1. Ru-Al compound RuAl (space group Pm-3m), Ni substituting for Ru: DFT (r2SCAN) partial charge on nickel from Bader analysis -1.07 e, Ni magnetic moment 0.0 Bohr magnetons, relaxation volume -2.6 Å3, shortest Ni-Al interatomic distance 2.58 Å, shortest Ni-Ru interatomic distance 2.95 Å
2. pristine (010) facet of Pnma NiSi (smallest lattice constant b), surface Ni atom (bonded to 4 Si, and to Cl and Ta of the adsorbate; 0.3 Å above the adsorbate-free surface's top heavy atom) beside intact adsorbed TaCl5, coverage 0.89 × 10¹⁴ cm⁻²: r2SCAN on r2SCAN+rVV10 geometries (remark: the thin slab distorts; the surface is metastable, as it has a lower form; at best metastable, as a reacted form is lower) ground-state Bader charge of Ni -0.32 e, net Bader charge of the core-ionized nickel atom, core-hole charge included 0.04 e
3. niobium nitride (Nb2N) (space group P-31m), migration of the Ni interstitial: DFT (r2SCAN) q_Bader(Ni) at the transition state -0.94 e, magnetic moment of Ni at the transition state 0.0 Bohr magnetons, relaxation volume ΔV_rel at the transition state 12.0 Å3, nearest nickel-niobium distance at the transition state 2.10 Å
4. pristine NiAl(110), surface Ni atom (bonded to 6 Al and 4 Ni, and to W of the adsorbate; 0.2 Å below the adsorbate-free surface's top heavy atom) beside reacted WF6 (split into F5W (on Al and Ni) and F (on Al)), coverage 1.08 × 10¹⁴ cm⁻²: r2SCAN on r2SCAN+rVV10 geometries (remark: other products may be lower) ground-state Bader charge of Ni -1.73 e, net Bader charge of the core-ionized nickel atom, core-hole charge included -1.08 e
5. tungsten carbide (WC) (space group P-6m2), migration of the Ni interstitial: DFT (r2SCAN) Q_Bader(Ni), lowest-energy state -0.33 e, magnetic moment of Ni in the lowest-energy state 0.0 Bohr magnetons, ΔV_rel (ground state) 12.8 Å3, closest Ni-C contact in the lowest-energy structure 1.83 Å, closest Ni-W contact in the lowest-energy structure 2.33 Å
6. Ru (space group P6_3/mmc), Ni replacing Ru at the peak of the γ-surface path for a 1/3[1-100] displacement on (0001): DFT (r2SCAN) Bader charge of Ni at the site nearest the fault plane 0.01 e, d_NN(Ni), site closest to fault plane 2.593 Å, net atomic charge of Ni from Bader analysis, far from the fault 0.02 e, Ni nearest-neighbour distance far from the fault plane 2.63 Å, defect relaxation volume away from the fault, in the bulk-like region -2.4 Å3
7. W (space group Im-3m), Ni migration by the vacancy mechanism, on W's site, paired with a vacancy of W: DFT (r2SCAN) q_Bader(Ni) at the transition state -0.40 e, magnetic moment of Ni at the transition state 0.0 Bohr magnetons, relaxation volume ΔV_rel at the transition state -9.2 Å3, nearest nickel-tungsten distance at the transition state 2.61 Å
8. tungsten carbide (W2C) (space group P-31m), Ni diffusion via vacancies, on the W sublattice, in a pair with one W vacancy: DFT (r2SCAN) q_Bader(Ni) at the transition state 0.17 e, magnetic moment of Ni at the transition state 0.0 Bohr magnetons, relaxation volume ΔV_rel at the transition state -6.8 Å3, nearest nickel-carbon distance at the transition state 1.92 Å, nearest nickel-tungsten distance at the transition state 2.47 Å
9. tantalum carbide (TaC) (space group Fm-3m), Ni substituting for Ta: DFT (r2SCAN) partial charge on nickel from Bader analysis 0.48 e, Ni magnetic moment 0.0 Bohr magnetons, relaxation volume -0.1 Å3, shortest Ni-C interatomic distance 1.98 Å
10. Si (space group Fd-3m), Ni in an interstitial site at the coherent twin boundary with (111) twin plane, charge state 0: r2SCAN (VASP) net atomic charge of Ni from Bader analysis, lowest-energy site in the fault -0.3 e, d_min(Ni–Si) at the minimum-energy site in the fault 2.216 Å, net atomic charge of Ni from Bader analysis, far from the fault -0.3 e, distance from Ni to its nearest Si neighbor in the bulk-like region far from the fault 2.290 Å, defect relaxation volume away from the fault, in the bulk-like region 4.1 Å3
11. TiSi2 (space group Fddd), Ni on Si's site: DFT (r2SCAN) partial charge on nickel from Bader analysis -0.55 e, Ni magnetic moment 0.0 Bohr magnetons, relaxation volume 1.0 Å3, shortest Ni-Si interatomic distance 2.43 Å, shortest Ni-Ti interatomic distance 2.60 Å
12. zirconium nitride (ZrN) (space group Fm-3m), Ni substituting for Zr: DFT (r2SCAN) partial charge on nickel from Bader analysis 0.36 e, Ni magnetic moment 0.0 Bohr magnetons, relaxation volume -0.7 Å3, shortest Ni-N interatomic distance 2.00 Å
13. one Ni atom on free-standing graphene with a six-atom hole (one ring) whose 6 rim atoms are replaced by N, where it lands: r2SCAN+rVV10 atoms-in-molecules (AIM) charge on Ni 0.82 e, nearest-neighbor Ni–N distance 1.96 Å
14. titanium carbide (TiC) (space group Fm-3m), Ni at an interstitial site: DFT (r2SCAN) partial charge on nickel from Bader analysis 0.08 e, Ni magnetic moment 0.0 Bohr magnetons, relaxation volume 16.3 Å3, shortest Ni-C interatomic distance 1.92 Å, shortest Ni-Ti interatomic distance 2.16 Å
15. added Ni atom in a-Ni60Nb40, initially placed in the largest voids and relaxed, averaged over sites: DFT (r2SCAN) (remark: a learned potential made the glass) Bader charge of Ni at its equilibrium site -0.61 e, atomic volume of Ni at its relaxed site from Bader analysis 12.7 Å3, magnetic moment on Ni at its relaxed site 0.0 Bohr magnetons, separation of the nickel atom from its closest neighbor in the relaxed state 2.35 Å
16. one Ni atom on free-standing monolayer h-BN with a 21.8° tilt boundary of pentagons and heptagons, with N-N bonds, where it lands from below: r2SCAN+rVV10 atoms-in-molecules (AIM) charge on Ni 0.69 e, μ_Ni (Hirshfeld) 0.00 Bohr magnetons, total magnetic moment 0 Bohr magnetons, nearest-neighbor Ni–N distance 1.73 Å